First-principles data

tetragonal TbMnSb₂ in P4/nmm, no. 129 ((001)-plane biaxial strain: +2.4%) was studied in HSE06 hybrid DFT, where its calculated band-gap energy equals 0.00 eV.
Within r2SCAN meta-GGA, tetragonal Ni₉Al₂Si in P4/mmm, no. 123 (under 1.5 GPa) is found to have a calculated band-gap energy of 0.00 eV.
GaAl5As4Sb2 in P3m1 was studied in MS0, where its calculated minimum direct band gap equals 0.251 eV.
monoclinic Ge₁₀SiC in Cm, no. 8 (under 2 GPa) was studied in GGA-PBEsol, where its cell volume per atom equals 20.0 Å³ per atom.
Within SevenNet-l3i5 (machine-learned potential), tetragonal Zr₄Ti₄ZnAg₃ in I4mm, no. 107 is found to have an elastic stiffness coefficient c44 of 35.96 GPa, a ν (Hill average) of 0.385, a longitudinal sound speed in the polycrystalline material of 4.543 km s⁻¹, a transverse sound velocity vt of the polycrystalline aggregate of 1.966 km s⁻¹ and a Debye characteristic temperature from elastic data of 247.2 K.
Within HSEsol, orthorhombic W₂SSe₃ in Pmm2, no. 25 is found to have a calculated band-gap energy of 1.31 eV.
Within evGW@r2SCAN, trigonal C₆H₁₀O₃ in P3₂, no. 145 (under 4 GPa) is found to have a calculated band-gap energy of 8.70 eV.
Within GGA-PBEsol, cubic Hf₁₅Ru in Pm3̄m, no. 221 is found to have a cell volume per atom of 20.7 Å³ per atom.
Within vdW-DF-C09, Ir2AgZn5 in I4/mmm (on the lattice of Ir2CuZn5) is found to have a calculated band-gap energy of 0.00 eV.
Within SevenNet-0 (machine-learned potential), tetragonal Fe₄Co₃ in I4/mmm, no. 139 (under 16 GPa) is found to have a cell volume per atom of 9.7 Å³ per atom.
Cs6O2ClBr in Cmmm (on the lattice of Rb6O2ClBr) was studied in r2SCAN meta-GGA, where its Debye characteristic temperature from elastic data equals 130.8 K.
Within BEEF-vdW, IrAg2CuAl4 in P3m1 (+1.5% biaxial strain in the (0001) plane) is found to have a calculated band-gap energy of 0.00 eV.
Within r2SCAN meta-GGA, rhombohedral TaV₂MoO₆ in R3, no. 146 ((0001)-plane biaxial strain: +0.8%) is found to have a cell volume per atom of 10.8 Å³ per atom.
tetragonal ZrPt₆Cu in P4/mmm, no. 123 was studied in vdW-DF-C09, where its calculated band-gap energy equals 0.00 eV.
Within PBEsol+DMFT, rhombohedral SrBiFeSnO₆ in R3, no. 146 (in the SrBiFeTiO₆ lattice) is found to have a maximum long-time d-shell magnetic moment in the paramagnetic phase of 4.688 Bohr magnetons and a largest equal-time local magnetic moment of any d shell of 4.717 Bohr magnetons.
BaSrAl2F10 in C2 (on the lattice of BaSrGa2F10) was studied in DFT-LDA (remark: doubtful), where its mh* (harmonic average over directions) equals 6.872 m_e.
Within r2SCAN meta-GGA, orthorhombic Cu₄Ge₂Se₃S₃ in Pmm2, no. 25 (Pmm2 site ordering, fraction of unlike pairs = 56%) is found to have an a-axis lattice constant of 3.871 Å, a b of 11.39 Å, a c lattice constant of 5.412 Å, a mass per unit volume of 5.097 g cm⁻³ and an avg. NN distance rNN of 2.299 Å.
LaCoGa5 in P4/mmm was studied in DFT-LDA (remark: doubtful: it includes the strain energy of another functional's geometry), where its E_form equals -0.46 eV per atom.
Within GFN1-xTB (tight binding), tetragonal PbGe₉ in I4̄m2, no. 119 is found to have a calculated band-gap energy of 0.00 eV.
Within GGA-PBEsol, tetragonal Hf₅Mn₃ in P4/mmm, no. 123 is found to have a cell volume per atom of 16.7 Å³ per atom.
Within r2SCAN+D3(BJ), orthorhombic C₈O₄Te₂ in Pnnm, no. 58 ((001)-plane biaxial strain: +1%) is found to have a minimum optical phonon frequency ω_min at the Γ point (imaginary modes negative) of 20.16 cm⁻¹.
tetragonal CuPN₂ in I4̄2d, no. 122 was studied in LDA (VWN), where its calculated minimum direct band gap equals 2.127 eV.
Within GGA-PBEsol, Ge3Sn3S4Se2 in C2/m is found to have an avg. NN distance at the Ge site (6 neighbors) of 2.738 Å.
Within PBEsol+DMFT, trigonal MoRuIrO₆ in P3m1, no. 156 ((0001)-plane biaxial strain: -3.6%) is found to have a maximum long-time d-shell magnetic moment in the paramagnetic phase of 1.658 Bohr magnetons and a largest equal-time local magnetic moment of any d shell of 2.103 Bohr magnetons.
HfVS3Se in Pm was studied in PBEsol+SOC, where its DOS within ~0.2 eV of EF equals 0.510 states/eV per atom, its highest spin magnetic moment among all atomic sites equals 1.089 Bohr magnetons and its magnitude of the largest atomic orbital magnetic moment equals 0.022 Bohr magnetons.
Within TM, monoclinic Rb₂SrCaAsP in Pm, no. 6 (uniaxial strain ε = +3% along [100]) (remark: doubtful) is found to have a mh* (harmonic average over directions) of 1.179 m_e.
Within DFT-LDA, orthorhombic Bi₂S₂Te in Immm, no. 71 is found to have a cell volume per atom of 30.9 Å³ per atom.
InSbSSe2 in P3m1 (+1% uniaxial strain along [11-20]) was studied in DFT-LDA, where its strain energy equals 0.440 meV atom⁻¹, its σ (uniaxial, tension positive) equals 0.699 GPa, its mh* (harmonic average over directions) equals 0.470 m_e and its median optical transition energy E_med equals 2.874 eV.
Within r2SCAN+rVV10, CdHgZn2S3Se in Cm is found to have an E_form of -0.73 eV per atom.
Within vdW-DF3-opt1, orthorhombic Rb₂LiAgBr₂Cl₂ in Pmm2, no. 25 (remark: doubtful: it includes the strain energy of another functional's geometry) is found to have an E_form of -1.64 eV per atom.
orthorhombic InGa₃P₂Sb₂ in Cmm2, no. 35 (uniaxial strain ε = -3% along [100]) was studied in N12, where its strain energy equals 7.175 meV atom⁻¹ and its σ (uniaxial, tension positive) equals -3.011 GPa.
tetragonal Sc₅RhAg₄ in P4/mmm, no. 123 (in the Sc₅RhZn₄ lattice) was studied in GGA-PBEsol, where its DOS within ~0.2 eV of EF equals 0.823 states/eV per atom.